DFT results

Compound & Symmetry & System & Method & Remark & Result \\
\hline
the gas-phase reaction AlH2(Me-amd) → AlH + HMe-amd & - & HMe-amd: N,N'-dimethylacetamidine, Me-amd: N,N'-dimethylacetamidinate & r2SCAN-D4//PBE0-D3(BJ) & the same calculation in ωB97M-V missed its lab check on main-group barriers; the saddle lies below the separated products; a bond opens before this saddle, over an unknown barrier & single-step activation enthalpy at 298 K 250.6 kJ/mol \\
Ga,F-codoped t-ZrO$_2$ (P42/nmc) with 6.25% Ga on the cation sublattice and 3.12% F on the anion sublattice & - & unstressed, disorder represented by a single Zr$_{30}$Ga$_2$O$_{62}$F$_2$ quasirandom cell & r2SCAN+rVV10 & - & effective coordination number around Ga 4.0; mean bond length of gallium atoms 1.887 Å; effective coordination number around Zr 6.4; mean bond length of zirconium atoms 2.141 Å; effective coordination number around O 3.1; mean bond length of oxygen atoms 2.121 Å \\
the gas-phase dissociative electron attachment e⁻ + TeMeCl → TeMe + Cl⁻ & - & - & PBE0-D3(BJ)//ωB97X-D3(BJ) & not checked against measurements & minimum energy thermochemically required for the reaction at 0 K -0.87 eV \\
β-Si$_3$N$_4$(0001) surface with OH and NH densities of 6.0 and 6.0 nm⁻², respectively & - & reaction O-H* + Hf(OiPr)4 → O-Hf(OiPr)3* + iPrOH (Hf(OiPr)4 = tetraisopropoxohafnium), cell footprint 1.50 nm² & r2SCAN+rVV10 & the slab has a lower form & H–O separation at the saddle point for the bond that forms 1.23 Å; Hf–O separation at the saddle point for the bond that forms 2.24 Å; O–H separation at the saddle point for the bond that breaks 1.19 Å; Hf–O separation at the saddle point for the bond that breaks 2.08 Å; TS imaginary frequency (lower bound) 953 1/cm; zero-point correction to the activation energy measured from the separated reactants -0.03 eV \\
second intermediate in the aqueous cleavage of the Si-O bond of SiF3-OSi(CH3)3 (a cluster model of a silylated oxide or low-k film) by F⁻ & - & 3 further explicit waters, etchant at 1 mol/L, associative path; at this point: adduct & B3LYP-D4/C-PCM & - & Si(central)–O(leaving) bond length 1.721 Å \\
free pair of neutral potassium and zirconium atoms & - & state: lowest found, energy reference: free atoms & scalar-relativistic PBE0 & not checked against measurements & potential energy of interaction with the atoms 1.2 Å apart 61.00 eV; potential energy of interaction with the atoms 1.3 Å apart 41.91 eV; potential energy of interaction with the atoms 1.4 Å apart 28.99 eV; potential energy of interaction with the atoms 1.5 Å apart 19.94 eV; potential energy of interaction with the atoms 1.6 Å apart 13.65 eV; potential energy of interaction with the atoms 1.8 Å apart 6.267 eV \\
clean Si-Co-Si trilayer-terminated CoSi$_2$(111) & - & C atom (in CO; bonded to O, and to Co of the surface) of reacted Co(CO)3(NO) (split into C2CoNO3 (on Co and Si) and CO (on Co)), coverage = 0.91/nm2 & RPBE ΔSCF on r2SCAN+rVV10 geometries & not checked against measurements; other products may be lower & binding-energy shift ΔE$_b$ of the C 1s photoemission peak after adding the work function of the surface without adsorbates, taking C attached to O and Co in gas-phase Co(CO)$_3$(NO) as zero -2.62 eV \\
SiN(C(CH$_3$)(NCH(CH$_3$)$_2$))(CH(CH$_3$)$_2$) on Si-terminated NiSi$_2$(111) & - & - & rev-vdW-DF2 & - & net QTAIM charge on the adsorbate -0.23 e; ΔΦ upon adsorption (1 adsorbate per 1.54 nm²) -1.42 eV; maximum harmonic vibrational wavenumber of the adsorbate 3180 1/cm \\
wurtzite polymorph of ZnO with S substituting for 2.08 of every 100 anions & - & Zn$_{48}$O$_{47}$S supercell, cell relaxed to zero stress, no domain walls & DFT (LDA) & not checked against measurements & stress-form piezoelectric constant (e33) 1.30 C m⁻²; stress-form piezoelectric constant (e31) -0.67 C m⁻²; stress-form piezoelectric constant (e15) -0.52 C m⁻²; thin-film piezoelectric stress constant e31,f (clamped) -1.34 C m⁻² \\
gaseous RhCl2Br & - & name: bromodichlororhodium & ωB97M-V//ωB97X-D3(BJ) & not checked against measurements; a ground state's spin is unsure & ionisation energy (vertical) 10.00 eV; ionization energy (adiabatic) 10.01 eV; vertical electron affinity 3.10 eV; EA (adiabatic) 4.22 eV \\
diffusion of the Al vacancy along the coincidence interface of Al3Sc(111) with Ti-terminated TiN(111) & - & 1:4 surface unit cells, twist angle 0°, in-plane strain in TiN of -3.4% and -3.4% & RPBE & the same calculation in r2SCAN missed its lab check; an idealized interface & E$_{segr}$ vs the same defect in bulk Al$_3$Sc (<0 = bound) 0.16 eV \\
N on O's site in amorphous In-Ga-Zn oxide (In:Ga:Zn = 1:4:1) & - & at an O site originally bonded to Ga at 1.81 Å, Ga at 1.91 Å, In at 2.12 Å, Fermi level at the conduction band minimum, against ½N2 and ½O2 & DD-PBE0 & a learned potential made the glass; not checked against measurements, and a related check on crystals missed; a single hole may be bound too weakly; one site in one model & charged-state formation energy (q = 0) 4.65 eV \\
diamond cubic Si & Fd-3m & Al on Si's site next to Zn on Si's site, charge 0, spin 1/2, about Cs symmetry, nucleus: Si with 4 Si at 2.35 to 2.36 Å, 2.35 Å from the atom with the most spin, mean of 2 alike & r2SCAN on HSE06 geometries & the cell is far too small for this state; the isotropic part lacks core polarization & ²⁹Si Fermi contact term -3.44 MHz; anisotropic ²⁹Si hyperfine constant b (A∥ = a + 2b) -3.34 MHz \\
formation of cyclo[CCCCH(O)CH]* and H* from cyclo[CCCH(O)CHCH]* on the Ru(10$\bar{1}$5) facet & - & - & r2SCAN+rVV10//rev-vdW-DF2 & the same calculation in rev-vdW-DF2 missed its lab check & energy barrier for the surface reaction from the adsorbed initial state 0.77 eV \\
RuAl & Pm-3m & interstitial P, most stable site, P next to 2 Al and 4 Ru, P taken from PH3 with release of H2 & DFT-r2SCAN & not checked against measurements & energy of solution ΔE$_{sol}$ (ZPE not included) 2.80 eV; ZPE-corrected solution energy 2.66 eV \\
the reaction CCN* → CN* + C* on Ir(111) & - & - & RPBE//rev-vdW-DF2 & - & energy barrier for the surface reaction from the adsorbed initial state 1.32 eV \\
perovskite-phase SrSnO$_3$ & - & (110)-oriented film under +2% biaxial strain, Pnma phase & DFT (LDA) & not checked against measurements & deformation energy vs. the unstressed lattice 36.9 meV per formula unit; mean of the two in-plane principal stresses (tension taken as positive) 4.7 GPa \\
gas-phase dissociative electron attachment e⁻ + GaMe2(NMe2) → GaMe(NMe2) + CH3⁻ & - & - & r2SCAN-D4//ωB97X-D3(BJ) & not checked against measurements & minimum energy thermochemically required for the reaction at 0 K 3.15 eV \\
gallium zinc oxide (amorphous, 1 Ga per 2 Zn) & - & Ga atom (neighbours O at 1.85, 1.86 and 1.93 Å; H at 1.54 Å; nearest metal Zn at 3.15 Å; 1.54 Å from the defect) at an O vacancy holding one H (charge +1; as H on metal; the missing O was bonded to 2 Ga and 2 Zn; nearest metals Ga at 1.7 Å, Zn at 2.5 Å, Zn at 2.7 Å, Zn at 3.4 Å and Ga at 3.6 Å) & LAK ΔSCF on r2SCAN geometries & not checked against measurements; a learned potential made the glass; includes a lasting rearrangement of the glass; without the cell's charged background, about 0.2 eV higher per unit of positive charge & Ga 2p XPS binding energy shift vs. the mean over Ga atoms in the defect-free film 0.16 eV \\
polar orthorhombic (Pca21) HfO2 with La on 3.12% of the cation sites and F on 1.56% of the anion sites & - & stress-free, one quasi-random Hf31LaO63F cell & r2SCAN+rVV10 & - & volume per cation site 33.51 Å^3; avg. polar displacement of anions vs. ideal fluorite lattice sites 0.286 Å \\
V_O with added H near the a-Al$_2$O$_3$/a-InGaZnO$_4$ interface & - & z = 5.1 Å into amorphous Al$_2$O$_3$, with z = 0 at interface 2 & DFT-r2SCAN & one site in one model; one charge is only metastable; the passivant doesn't stay bonded at the defect; the same calculation in HSE06 missed its lab check & Fermi level above the amorphous InGaZnO$_4$ VBM at which charge states +2 and +1 have equal formation energy -0.01 eV \\
Sc,P-codoped polar orthorhombic Hf$_{0.5}$Zr$_{0.5}$O$_2$ (Pca2₁) with 3.12% Sc and 3.12% P on the cation sites & - & unstressed, disorder represented by a single Hf$_{15}$Zr$_{15}$ScPO$_{64}$ quasirandom cell & r2SCAN+rVV10 & - & effective coordination number around Sc 6.5; mean bond length of scandium atoms 2.161 Å; effective coordination number around Hf 6.6; mean bond length of hafnium atoms 2.122 Å; effective coordination number around Zr 6.6; mean bond length of zirconium atoms 2.140 Å \\
O interstitial in an electrode/dielectric/electrode stack of (010)-oriented monoclinic HfO$_2$ between Mo(110) & - & 1.5 Å from the terminating plane of the electrode at interface 1, density per area 9.4×10¹³ cm⁻² & LAK & one site in one model; only its sign was checked against measurements & change in electron barrier height, ΔΦ$_B$,n (positive = higher EWF) 0.05 eV \\
gaseous GeCl & - & name: chlorogermylidyne radical & binary-encounter-Bethe (BEB) theory on Hartree-Fock orbitals with an ωB97M-V threshold & not checked against measurements & total cross section for ionization by electron impact at 50 eV 7.24 Å²; total cross section for ionization by electron impact at 70 eV 7.18 Å²; total cross section for ionization by electron impact at 100 eV 6.61 Å²; total cross section for ionization by electron impact at 200 eV 4.85 Å²; total cross section for ionization by electron impact at 500 eV 2.67 Å²; total cross section for ionization by electron impact at 1000 eV 1.58 Å² \\